Computed values

Formula & Space group & Functional & Calculated band gap [eV] \\
\hline
Cu3FeCmTi3O12 & R-3, #148 & r²SCAN+U & 1.50 \\